First-principles data

When hexagonal Ti2ZrC (P63/mmc) is calculated with r²SCAN, the mean atomic volume is 15.6 Å3/atom.
When orthorhombic RuNb2Cr2N5 (Imm2) is calculated with GGA-PBEsol, the mass density is 8.043 g/cm³, the ⟨d_NN⟩ is 2.073 Å, the a-axis length is 3.044 Å, the b lattice parameter is 4.183 Å, the unit-cell edge length c is 14.95 Å and the ⟨d_NN⟩ (Ru site, 6-fold coordination) is 2.134 Å.
We ran GGA-PBEsol on monoclinic V10Fe (C2/m) and found that its D(E) averaged from about 0.4 eV below to about 0.4 eV above E_F is 1.290 states/eV per atom.
We ran GGA-PBEsol on tetragonal Ag2CoSiTe4 (I-42m) (+1.6% biaxial strain in the (001) plane) and found that its D(E) averaged from about 0.2 eV below to about 0.2 eV above E_F is 0.706 states/eV per atom, its spin polarization near E_F is -27.12 %, its largest local spin magnetic moment μ_spin is 1.432 μB, its E_strained − E_unstrained is 1.790 meV per atom and its mean in-plane stress σ_∥ (positive = tensile) is 0.646 GPa.
When trigonal TaOsAgO6 (P312) is calculated with GGA-PBEsol, the D(E) averaged from about 0.2 eV below to about 0.2 eV above E_F is 0.448 states/eV per atom, the spin polarization near E_F is 31.64 % and the largest local spin magnetic moment μ_spin is 1.229 μB.
When orthorhombic MgVO3 (Cmcm) (-3% biaxial strain in the (010) plane, other dimensions held) is calculated with DSH, the magnetic moment per atom is 0.20 μB per atom.
We ran AM05 on rhombohedral In2Ga5Sb7 (R3m) (remark: doubtful: it includes the strain energy of another functional's geometry) and found that its E_form is -0.12 eV per atom.
We ran GGA-PBEsol on tetragonal Mn7Sn (I4/mmm) (remark: not the ground state; doubtful) and found that its magnetic moment per atom is 0.75 μB per atom.
We ran HSE on Ti3ZrC3 (Cmcm) and found that its E_form is -0.90 eV per atom.
When tetragonal Zr3Ru2Cu (P4/mmm) is calculated with MACE-MPA-0 (machine-learned potential), the G_Hill is 46.36 GPa, the polycrystalline Young's modulus (Hill) is 125.9 GPa, the C11 is 227.2 GPa, the C12 is 104.7 GPa, the C13 is 114.2 GPa and the C33 is 206.1 GPa.
We ran BEEF-vdW on orthorhombic LiAuSe (Cmcm) (remark: doubtful: it relaxed to a cell whose proportions differ from the given one's by over 8%) and found that its computed minimum direct band gap is 2.050 eV.
We ran r²SCAN-L on tetragonal strontium molybdate(VI) (I41/amd) and found that its E_form is -2.69 eV per atom. Measurements on SrMoO4 (I41/a) find a formation enthalpy of -370.3 kcal/mol (298 K).
We ran AM05 on zircon-type lutetium vanadate (+3% biaxial strain in the (001) plane) and found that its conduction-band effective mass is 1.08 m_e.
When tetragonal CrPt9Ag2 (P4/mmm) is calculated with MACE-MPA-0 (machine-learned potential), the mean atomic volume is 15.6 Å3/atom.
When MnAl (P4/mmm) (spins parallel) is calculated with PBEsol+SOC, the magnetic moment per atom is 1.13 μB per atom.
When trigonal Ba3Au2Zn2P4 (P-3m1) (at 8 GPa) is calculated with PET-OMat-S (machine-learned potential), the mean atomic volume is 22.4 Å3/atom.